ωB97M-V/SMD//B3LYP-D4 run on the aqueous oxidation of the Si-Si bond of Si(OH)3-SiH2BH3⁻ (a cluster model of boron-doped silicon) by peracetic acid, 3 further explicit waters, etchant at 1 mol/L, multistep oxidation (remark: this method missed its lab check; in ωB97M-V/SMD it lies below a neighboring minimum, so is no barrier from that side) finished: Gibbs energy of the second transition state relative to the separated reactants (H transfer, 25 °C) = 79.4 kJ/mol
ωB97M-V/SMD//B3LYP-D4 run on aqueous acid attack by H3O⁺ on cluster-modeled InAs (In(OH)2(H2O)-AsH2) with hydrolytic In-As bond rupture, with 6 extra water molecules treated explicitly, 1 mol L⁻¹ etchant, via hydrolysis (remark: this method missed its lab check; the vibrations don't confirm a saddle; includes the metal's uptake of water; the metal may hold too few waters) finished: Gibbs energy of the second transition state relative to the separated reactants (In-As breaks, 25 °C) = 1.7 kJ/mol
ωB97M-V/C-PCM//B3LYP-D4 run on aqueous-phase hydrolysis of the Si-N linkage by water in the SiF3-N(CH3)2 cluster representing SiCN, +3 explicit H2O, pure H2O, associative (remark: this method missed its lab check; in ωB97M-V/SMD it lies below a neighboring minimum, so is no barrier from that side; a structure keeps a stray imaginary mode) finished: Gibbs energy of the second transition state relative to the separated reactants (H transfer, 25 °C) = 35.9 kJ/mol
LC-ωPBE-D3(BJ)/SMD//B3LYP-D4 run on aqueous cleavage of the Si-C bond of SiF3-CH2Cl (a cluster model of a low-k film, as made or after a plasma) by water, +3 explicit H2O, pure H2O, associative (remark: this method missed its lab check; in ωB97M-V/SMD it lies below a neighboring minimum, so is no barrier from that side) finished: Gibbs energy of the second transition state relative to the separated reactants (H transfer, 25 °C) = 9.4 kJ/mol
LC-ωPBE-D3(BJ)/SMD//B3LYP-D4 run on aqueous SiF3-OSiH3 + F⁻ reaction (Si–O cleavage, SiO2 cluster model), no explicit water beyond the model, etchant concentration 1 mol·L⁻¹, associative mechanism (remark: this method missed its lab check; no saddle was found, so a constrained structure stands in for it; with so few waters the separated reactants lie too high, so the etchant seems too reactive) finished: Gibbs energy of the second transition state relative to the separated reactants (Si-O breaks, 25 °C) = 46.6 kJ/mol
LC-ωPBE-D3(BJ)/SMD//B3LYP-D4 run on Cd–Se bond oxidation in Cd(OH)(H2O)2-SeH (CdSe cluster model) by aqueous Br2, stepwise oxidation mechanism, 3 additional explicit waters, etchant concentration 1 mol/L (remark: this method missed its lab check; no saddle was found, so a constrained structure stands in for it; in ωB97M-V/SMD it lies below a neighboring minimum, so is no barrier from that side; includes the metal's uptake of water; the metal may hold too few waters) finished: Gibbs energy of the second transition state relative to the separated reactants (Br-Br breaks, 25 °C) = -55.1 kJ/mol
PBE0-D3(BJ)/SMD//B3LYP-D4 run on Ge-Ge bond cleavage in Ge(GeH3)2(OH)-GeH3 (a cluster model of germanium) by NH2O⁻ in aqueous solution, 3 additional explicit water molecules, 1 M etchant, associative mechanism (remark: this method missed its lab check; no saddle was found, so a constrained structure stands in for it) finished: Gibbs energy of the second transition state relative to the separated reactants (Ge-Ge breaks, 25 °C) = 70.6 kJ/mol
ωB97M-V/SMD//B3LYP-D4 run on aqueous-phase Si–O bond scission in the SiO2 cluster model Si(OSiH3)2(OH)-OH by HF in the presence of H3PO4, 3 more waters included explicitly, 1 mol dm⁻³ etchant with its components already associated, proceeds associatively (remark: this method missed its lab check; in ωB97M-V/SMD it lies below a neighboring minimum, so is no barrier from that side) finished: Gibbs energy of the second transition state relative to the separated reactants (H transfer, 25 °C) = 30.6 kJ/mol